Computed values

- chalcopyrite MgSiP2, -2% strain applied along the [110] axis: r2SCAN static permittivity 10.0
- triclinic Ca4Al3GaAs4O4 [P1]: r2SCAN static permittivity 12.3
- trigonal CaMg2Sb2O8 [P-3]: r2SCAN static permittivity 9.6
- rhombohedral Ga3Al4P3As4 [R3m]: PBEsol (remark: doubtful) static permittivity 12.4
- rhombohedral ThOsH6 [R-3m]: PBEsol static permittivity 42.4
- trigonal CaAl2SiGeO8 [P3]: r²SCAN+D3(BJ)-ATM static permittivity 6.5
- cubic K2NaSb [F-43m]: PBEsol (remark: doubtful) static permittivity 17.2
- monoclinic Ba4Se2BrCl3 [Cm]: r2SCAN static permittivity 9.5